Calculated properties

monoclinic HfO2, barium-tin pair (BaHf–SnHf) | HSE06 (remark: the host may rearrange around Ba_Hf–Sn_Hf(+1); a lower state of Ba_Hf–Sn_Hf(+1) may be missing) | total magnetisation (charge state +1) 1 Bohr magnetons